monoclinic ordered PtS1.25Se0.75 (Pm)
functional: rVV10
bulk elastic modulus: 52 GPa